{"compound": "low quartz (O2Si)", "system": "Re_Si, overall spin moment 1 μB when the defect charge is +2, 2 μB when it is +1", "method": "DD-r2SCAN", "remark": "from an extrapolated curve; such barriers missed their lab check, and real ones can be far lower", "classical barrier to hole trapping by the defect in charge state +1, from configuration-coordinate curves [eV]": 0.39}
{"compound": "Mg/Si co-substituted AlN in the layered hexagonal phase, kept flat, with cation-site fractions of 12.5% and 12.5%, respectively", "system": "unstressed, disorder represented by a single Al36Mg6Si6N48 quasirandom cell", "method": "r²SCAN", "remark": "not checked against measurements", "energy relative to the wurtzite-type (B4) structure [meV per formula unit]": 231.3}
{"compound": "bare cubic TaN(100), distorted", "system": "surface Ta atom (bonded to 5 N, and to F of the adsorbate; 0.7 Å below the adsorbate-free surface's top heavy atom; one of 4 alike) beside reacted octafluorocyclobutane (split into C4F6 (on Ta) and 2 × F (on Ta)), coverage 0.65 per nm²", "method": "PBEsol ΔSCF on r2SCAN+rVV10 geometries", "remark": "its lab check passed, but had no case like this; the thin slab distorts; the surface is metastable, as it has a lower form; the slab is probably too thin, so it may be 0.4 eV off; its calibration, in a metal, may not carry over; other products may be lower", "binding energy Eb of the tantalum 4f7/2 level with respect to the Fermi energy after calibration to one experimental line [eV]": 23.90}
{"compound": "zinc-blende Si0.5Ge0.5", "system": "H_i–O_i center, an ordered alloy, charge 0, spin 1/2, about Cs symmetry, nucleus: Si with 1 H at 1.52 Å, 1 O at 1.63 Å and 2 Ge at 2.35 Å, 3.13 Å from the atom with the most spin", "method": "r2SCAN on HSE06 geometries", "remark": "this charge is never the stable one; rough, as it's sensitive to the k-mesh; the isotropic part lacks core polarization", "isotropic hyperfine interaction with the ²⁹Si nucleus [MHz]": -17.4, "axial spin-dipolar term b of the ²⁹Si A-tensor (A∥ = a_iso + 2b) [MHz]": -2.20}
{"compound": "Si(100)-(2×1), with one F on each dimer atom", "system": "one impact of a neutral 15 eV Ar atom, incident along the normal, aimed at a point 0.1 Å from the highest atom, which is F, on a line that passes 0.11 Å from F 1.5 Å above the top and 0.60 Å from Si at the top, slab at 0 K, at the moment of the greatest force on the projectile", "method": "PBEsol on r2SCAN geometries", "remark": "not checked against measurements; one trajectory, not a mean", "potential energy change ΔE_pot from the resting slab and far-off projectile [eV]": 6.25}
{"compound": "wurtzite-structure AlN containing 8.33 at.% calcium and 8.33 at.% silicon relative to total cations", "system": "film orientation (0001), +2% biaxial strain, single quasi-random Al40Ca4Si4N48 supercell, lowest unconstrained path located for switching 48 formula units", "method": "PBEsol", "remark": "not checked against measurements", "barrier height for polarization switching [meV per formula unit]": 69.5}
{"compound": "CH3CH adsorbed on Si-terminated MnP-type RhSi(011) (axes b < a < c)", "method": "rev-vdW-DF2", "closest C(ads)–Si(surf) contact [angstrom]": 1.84, "closest C(ads)–Rh(surf) contact [angstrom]": 2.23, "largest C-H bond length inside the adsorbate [angstrom]": 1.11, "C–C bond length in the adsorbate [angstrom]": 1.50}
{"compound": "Sn-doped GaAs (F-43m, 6.9×10²⁰ cm⁻³, 3.12% of Ga sites substituted)", "system": "periodic charge-neutral doping, pristine r2SCAN lattice constants, SOC not included", "method": "TASK on r2SCAN geometries", "remark": "not checked against measurements", "root-mean-square matrix element for electron scattering by dopants, multiplied by the cell volume, at wavevector transfer 0.96 Å⁻¹ and 0.42 eV from the band edge [eV Å³]": 64}
{"compound": "W on Ga's site with added H near the interface of amorphous Al2O3 on amorphous InGaZnO4", "system": "0.5 Å into the amorphous InGaZnO4 from interface 1", "method": "TASK", "remark": "one site in one model; a metastable level in HSE06; the glass itself may hold the carrier; the passivant doesn't stay bonded at the defect; includes a wider rearrangement of the stack; the same calculation in HSE06 missed its lab check", "(+3/+2) charge transition level above the a-InGaZnO4 VBM [eV]": 0.60}
{"compound": "SiH-covered Rh(111)", "system": "lateral cell area: 1.01 nm²", "method": "rev-vdW-DF2", "remark": "the surface itself rearranges", "ΔEf per adsorbate at 11.9 nm^-2 vs. SiH4(g) and H2(g), mean [eV]": -1.52}
{"compound": "bare anatase TiO2(101)", "system": "etch step *TiF2 + HF(g) → *TiF2-F + H (on 1 O) (HF splitting its H-F bond; once the site has reacted with 2 HF), 1.16 nm² cell", "method": "rev-vdW-DF2//r2SCAN+rVV10", "remark": "not checked against measurements; a lower path may exist", "E(TS) − E(adsorbed state) [eV]": 0.52, "ΔETS (relative to the separated reactants) [eV]": -0.09, "reverse activation energy [eV]": 0.24}
{"compound": "β-N4Si3", "system": "C_N–O_i center, minimum-energy configuration at every charge state", "method": "r²SCAN", "remark": "the supercell may bias an open shell's anisotropy; not checked against measurements", "lowest principal elastic dipole moment at charge 0 (positive sign: defect expands the lattice) [eV]": 4.9, "intermediate eigenvalue of the elastic dipole tensor in charge state 0 (positive for lattice expansion) [eV]": 7.2, "highest principal component of the elastic dipole tensor, P_max (charge state 0, positive for expansion of the host) [eV]": 11.5}
{"compound": "the Σ13 (510)[001] symmetric tilt grain boundary in diamond-cubic Ge", "method": "PBEsol", "remark": "not checked against measurements; may depend on the cell's size", "interfacial energy of the grain boundary [J/m2]": 0.520}
{"compound": "aqueous cleavage of the Si-O bond of SiF-O at a corner of the cage Si4O6, whose other corners bear H (a cluster model of SiO2) by acid hydrolysis with H3O⁺", "system": "extra explicit waters: 3, etchant: 1 M, mechanism: associative", "method": "ωB97M-V/C-PCM//B3LYP-D4", "remark": "this method missed its lab check; probably too high, as the hydronium must stay beside the bond", "relative Gibbs energy of the pre-reactive complex (25 °C, separated reactants as zero) [kJ mol⁻¹]": 40.0, "G(TS1) − G(separated reactants) for Si–O bond formation with H transfer at 25 °C [kJ mol⁻¹]": 69.0, "relative Gibbs energy of intermediate 1 (adduct, 25 °C, separated reactants = 0) [kJ mol⁻¹]": 69.0, "Gibbs free energy of TS2 (Si–O bond formation with H transfer) relative to the separated reactants at 25 °C [kJ mol⁻¹]": 72.4, "relative free energy at 25 °C of the adduct formed as the second intermediate, with the sum of the isolated reactants set to zero [kJ mol⁻¹]": 64.9, "relative Gibbs energy of the third transition state (hydrogen transfer, 25 °C, separated reactants = 0) [kJ mol⁻¹]": 64.2}
{"compound": "perovskite BaTiO3 with 4 Ca for Ba in 8 formula units", "system": "one quasi-random cell, stress-free, space group Pmm2, pseudocubic axes a ≤ b ≤ c, single domain at 0 K and fixed strain", "method": "r2SCAN+rVV10 with PBEsol's Born charges and ε∞", "remark": "this method missed its lab check; the perovskite cell's tilts and polarity may come from its cation order; the cell is polar, so this may be a frozen ferroelectric's response", "⟨εs⟩": 96.1, "static relative permittivity along the a axis": 109, "b-axis static k value": 155, "static k value in the c direction": 24.6}
{"compound": "HCN(a) → CN(a) + H(a) on the Cu(111) facet", "method": "rev-vdW-DF2", "remark": "this method missed its lab check", "activation barrier relative to the adsorbed reactant [eV]": 0.94, "apparent activation barrier, referenced to the gas-phase reactant [eV]": 0.58}